Task: estimate the HSE06 with spin-orbit coupling result for Po2SSb2 (R-3m).
Answer: bandgap calculated using HSE06 with SOC 0.07 eV and E_inv (HSE06, negative for inverted bands) -0.78 eV